Computed values

TM run on Sn1 Ti2 V1 [P4_2/mmc] finished: net spin moment = 0.0 Bohr magnetons per atom
r2SCAN-L run on Cu1 F6 Ni1 [R-3] finished: net spin moment = 0.1 Bohr magnetons per atom